First-principles data

Within ωB97M(2)//PBE0-D3(BJ), the gas-phase reaction ZrEtCl3 → ZrCl3 + Et (remark: not checked against measurements) is found to have a BDE at 298 K of 275.1 kJ mol⁻¹.